DFT results

DFT (PBEsol) run on FeRu3Pt8 (C2/m) (remark: not the ground state) finished: E_form = -0.05 eV per atom
r²SCAN+D4 run on tetragonal RbMgTlF4 (I4mm, no. 107), +2.4% (001) biaxial strain finished: lowest q = 0 optical phonon frequency ν_opt (minus sign if imaginary) = 49.17 cm⁻¹, average ε∞ = 2.590, directionally averaged long-wavelength refractive index = 1.609, birefringence (ne − no) = -0.045
DFT (PBEsol) run on trigonal RbPtO6Br (P312, no. 149) (remark: doubtful: two programs disagree under PBEsol) finished: harmonic average of the effective mass of holes over crystal directions = 3.135 m_0
DFT-LDA run on chalcopyrite CdSiSb2 finished: electron band mass = 0.03 m_0